With rSCAN, we obtain for tetragonal MoPdGe in #129 a N(E) within ~0.2 eV of E_F of 0.617 states/eV per atom.
Calculations on MnP-type nickel monosilicide (-3% (010) biaxial strain) with LDA (remark: doubtful: the k-mesh, or the interpolation on it, may be too coarse) yield a N(E) within ~0.2 eV of E_F of 0.226 states/eV per atom.
With PBE, we obtain for tetragonal La2FeTiO6 in #123 (at a pressure of 3 GPa) a N(E) within ~0.2 eV of E_F of 0.277 states/eV per atom, a spin polarization near the Fermi level of -67.45 % and a maximum local spin moment of 2.952 μB.
With LDA, we obtain for trigonal strontium disilicide in #164 a N(E) within ~0.2 eV of E_F of 0.245 states/eV per atom, an average v_F of 6.171 10⁵ m/s, a direction-averaged Drude plasma frequency of 3.626 eV, a free-carrier plasma energy in the ab plane of 3.898 eV, a Drude ħω_p (c-axis component) of 3.009 eV and a directionally averaged resistivity–mean free path product of 27.51 10⁻¹⁶ Ω m².
Calculations on 4H-copper with PBEsol yield a N(E) within ~0.2 eV of E_F of 0.308 states/eV per atom, an average v_F of 9.759 10⁵ m/s and a structural energy difference ΔE relative to the fcc phase of 4.30 meV per atom.
With vdW-DF, we obtain for orthorhombic Y2FeCo3B4 in #21 a N(E) within ~0.2 eV of E_F of 0.443 states/eV per atom.
Calculations on NbWCN in P3m1 (+2.25% biaxial strain in the (0001) plane, other dimensions held) with PBEsol yield a N(E) within ~0.2 eV of E_F of 0.161 states/eV per atom, an average v_F of 3.068 10⁵ m/s, a strain energy E_s of 28.25 meV per atom and an average in-plane stress (tensile positive) of 17.83 GPa.
With LDA, we obtain for ReRh in P4/mmm (+2% uniaxial strain along [110]) a N(E) within ~0.2 eV of E_F of 0.992 states/eV per atom and an average v_F of 4.939 10⁵ m/s.
Calculations on trigonal ZrMoN2 in #164 (uniaxial [0001] strain of +1%) with PBE yield a N(E) within ~0.2 eV of E_F of 0.301 states/eV per atom.
Calculations on a 2D sheet of tantalum disulfide (strained +2.4% along both in-plane axes) with WC+SOC yield a N(E) within ~0.2 eV of E_F of 0.734 states/eV per atom.
With PBEsol, we obtain for rhombohedral Fe2OS in #166 (constrained to the Co2OS lattice) (remark: doubtful) a N(E) within ~0.2 eV of E_F of 0.479 states/eV per atom.
Calculations on Ti2AlCu in P4mm (on the lattice of Ti2CoCu) with PBE yield a N(E) within ~0.2 eV of E_F of 0.885 states/eV per atom and an average v_F of 2.689 10⁵ m/s.
With PBE, we obtain for HfTa2C3 in P-3m1 (-3.6% biaxial strain in the (0001) plane) a N(E) within ~0.2 eV of E_F of 0.283 states/eV per atom, a strain energy E_s of 61.39 meV per atom and an average in-plane stress (tensile positive) of -23.77 GPa.
With PBE, we obtain for AuCd4 in Ccce (remark: doubtful) a N(E) within ~0.2 eV of E_F of 0.323 states/eV per atom.
With WC, we obtain for tetragonal RhCd2 in #123 a N(E) within ~0.2 eV of E_F of 0.355 states/eV per atom, an average v_F of 7.491 10⁵ m/s, a G_H of 48.59 GPa, a Young's modulus (Voigt–Reuss–Hill average) of 126.6 GPa, a C11 of 190.9 GPa and a C12 of 35.19 GPa.
Calculations on rhombohedral Ge2Si3C3Sn2 in #160 (-2% (0001) biaxial strain) with PBEsol (remark: doubtful: the k-mesh, or the interpolation on it, may be too coarse) yield a N(E) within ~0.2 eV of E_F of 0.111 states/eV per atom.
With LDA, we obtain for hexagonal Au2AgSn in #187 (+2% (0001) biaxial strain) a N(E) within ~0.2 eV of E_F of 0.434 states/eV per atom, a strain energy E_s of 1.400 meV per atom and an average in-plane stress (tensile positive) of 1.117 GPa.
Calculations on monoclinic In3GaN3As in #6 (uniaxial [100] strain of -1.2%) with LDA yield a N(E) within ~0.2 eV of E_F of 0.115 states/eV per atom, a strain energy E_s of 1.373 meV per atom and a stress along the uniaxial loading direction (positive for tension) of -2.174 GPa.
With PBE, we obtain for orthorhombic CrTaS4 in #65 (uniaxial [010] strain of -0.75%) a N(E) within ~0.2 eV of E_F of 0.381 states/eV per atom, a spin polarization near the Fermi level of 48.76 % and a maximum local spin moment of 2.550 μB.
Calculations on Ta2MoCN2 in Amm2 (+1.2% shear strain between [001] and [100]) with PBEsol yield a N(E) within ~0.2 eV of E_F of 0.181 states/eV per atom, a strain energy E_s of 0.937 meV per atom and a shear stress σ_s of 2.208 GPa.
With WC, we obtain for NaCl-type yttrium monosulfide a N(E) within ~0.2 eV of E_F of 0.440 states/eV per atom and an average v_F of 8.993 10⁵ m/s.
With PBE, we obtain for tetragonal SrFeCO2 in #123 a N(E) within ~0.2 eV of E_F of 0.348 states/eV per atom, a spin polarization near the Fermi level of -0.75 % and a maximum local spin moment of 2.162 μB.
Calculations on tetragonal Ti2CoAl in #123 with BLYP yield a N(E) within ~0.2 eV of E_F of 1.269 states/eV per atom and an average v_F of 2.530 10⁵ m/s.
Calculations on orthorhombic PbGeSi in #74 (constrained to the SnGeSi lattice) with PBEsol yield a N(E) within ~0.2 eV of E_F of 0.198 states/eV per atom.
Calculations on rhombohedral bismuth in #166 (-0.5% (0001) biaxial strain) with rSCAN yield a N(E) within ~0.2 eV of E_F of 0.082 states/eV per atom, a strain energy E_s of 0.430 meV per atom and an average in-plane stress (tensile positive) of -0.340 GPa.
With RPBE+SOC, we obtain for orthorhombic nickel germanide in #62 a N(E) within ~0.2 eV of E_F of 0.296 states/eV per atom.
Calculations on Al2AsP in R-3m with PBE yield a N(E) within ~0.2 eV of E_F of 0.323 states/eV per atom, an average v_F of 7.131 10⁵ m/s, a G_H of 47.95 GPa, a Young's modulus (Voigt–Reuss–Hill average) of 122.4 GPa, a C11 of 153.6 GPa and a C12 of 59.31 GPa.
Calculations on cubic Mn2CoSn in #216 with PBE yield a N(E) within ~0.2 eV of E_F of 1.335 states/eV per atom, an average v_F of 2.091 10⁵ m/s, a spin polarization near the Fermi level of -57.89 % and a maximum local spin moment of 3.139 μB.
With PBEsol, we obtain for tetragonal GdYSi4 in #119 (applied [001]–[100] shear of +3.38%) a N(E) within ~0.2 eV of E_F of 0.469 states/eV per atom, a spin polarization near the Fermi level of -13.45 %, a maximum local spin moment of 6.724 μB, a strain energy E_s of 1.897 meV per atom and a shear stress σ_s of 0.981 GPa.
Calculations on monoclinic ordered Si0.5Sn0.5 in #8 (-1% (010) biaxial strain) with PBEsol yield a N(E) within ~0.2 eV of E_F of 0.065 states/eV per atom, a strain energy E_s of 2.326 meV per atom and an average in-plane stress (tensile positive) of -1.272 GPa.
Calculations on cubic NiGeAs in #216 with PBEsol yield a N(E) within ~0.2 eV of E_F of 0.588 states/eV per atom and an average v_F of 6.125 10⁵ m/s.
Calculations on tetragonal ScCoO3 in #99 (at a pressure of 3 GPa) with r²SCAN yield a N(E) within ~0.2 eV of E_F of 0.258 states/eV per atom, a spin polarization near the Fermi level of -77.02 % and a maximum local spin moment of 1.720 μB.